First-principles data

CsKPdBr4 [I-4m2]
functional: r2SCAN
volume: 39.3 Å³ per atom

Y2AgGe [No. 38]
functional: PET-OMAD-S (machine-learned potential)
lowest optical phonon at the zone centre (negative if imaginary): 95.26 cm⁻¹